Calculated properties

a-InGaZnO4 cooled at a rate of 3 × 10¹² K/s, O atom (bonded to 1 In and 3 Zn; 3.75 Å from the defect) at an O vacancy holding two H (charge 0; as two H on metals; the missing O was bonded to 3 In and 1 Zn; nearest metals Zn at 1.9 Å, In at 2.2 Å, In at 2.2 Å, In at 2.3 Å and Ga at 3.1 Å) by LAK on r2SCAN geometries (remark: such values missed their lab check; a learned potential made the glass) => quadrupole coupling C_Q of ¹⁷O -2.03 MHz